Calculated properties

compound  symmetry  system  method  remark  result
cubic Ba1 Hg1  Pm$\bar{3}$m  -  optB86b-vdW  -  DOS near E$_F$ (about ±0.2 eV) 0.698 states/eV per atom; average v$_F$ 6.725 10⁵ m/s
Cu3CTe  Amm2  on the lattice of Cu3CSe  GGA-PBE  -  average nearest-neighbor distance 2.143 Å; ⟨d$_{NN}$⟩ (Te site, 5-fold coordination) 2.772 Å
tetragonal Al2 O6 Sr1 Zr1  P4/mmm  under 4 GPa pressure  GGA-PBE  -  electron effective mass m* 0.59 m0
HAlO2  Pnma  on the lattice of HGaO2  GGA-PBEsol  -  calculated bandgap 4.60 eV
L10 TiGa  P4/mmm  -  GGA-PBE  -  DOS near E$_F$ (about ±0.2 eV) 0.710 states/eV per atom; average v$_F$ 4.224 10⁵ m/s
tetragonal Ca2 O6 Ti1 Zr1  P4/mmm  in the unit cell of Pb$_2$ZrTiO$_6$  GGA-PBEsol  -  Hill-averaged shear modulus G$_H$ 87.19 GPa; Young's modulus (Voigt–Reuss–Hill average) 218.1 GPa; elastic stiffness constant C$_{11}$ 259.7 GPa; elastic stiffness constant C$_{12}$ 111.0 GPa; elastic stiffness constant C$_{13}$ 70.88 GPa
B2 NiAl  Pm$\bar{3}$m  -  GGA-PBEsol  -  DOS near E$_F$ (about ±0.2 eV) 0.414 states/eV per atom; average v$_F$ 7.352 10⁵ m/s
orthorhombic Ge2 O6 Zr1  Immm  -  LDA  -  calculated smallest direct gap 0.828 eV
S8 Sn3 V1  -  2D sheet, in-plane strain: +3%, biaxial  GGA-PBEsol  doubtful  mean normal membrane stress (tension positive) 2.327 N/m
Ga1 Sb1  -  (001) plane strained biaxially by +4.5%, remaining dimensions unchanged  PW91  -  ΔE vs. the undeformed cell 34.25 meV/atom; average of the two in-plane principal stresses (tension taken as positive) 3.846 GPa
rhombohedral Ga4 N5 Y1  R$\bar{3}$m  -  SevenNet-0 (machine-learned potential)  -  Hill-averaged shear modulus G$_H$ 71.99 GPa; Young's modulus (Voigt–Reuss–Hill average) 195.3 GPa; elastic stiffness constant C$_{11}$ 355.5 GPa; elastic stiffness constant C$_{12}$ 179.6 GPa; elastic stiffness constant C$_{13}$ 145.0 GPa; elastic stiffness constant C$_{33}$ 390.8 GPa
PtIr3Ge4  Pm  -  GGA-PBEsol  -  ⟨d$_{NN}$⟩ (Ir site, 10-fold coordination) 2.705 Å
monoclinic Al2 B1 In3 N6  Cm  -  PET-OMAD-S (machine-learned potential)  -  V/N 12.0 Å3/atom
B2 TiRu  -  -  rSCAN  -  DOS near E$_F$ (about ±0.2 eV) 0.238 states/eV per atom; average v$_F$ 6.960 10⁵ m/s
tetragonal Hg1 Li1 Na1 Te2  P$\bar{4}$m2  -  PET-OMAD-S (machine-learned potential)  -  bulk modulus B 29 GPa
tetragonal Co9 La1 Pt2  P4/mbm  -  GGA-PBE  -  ΔE$_f$ -0.13 eV/atom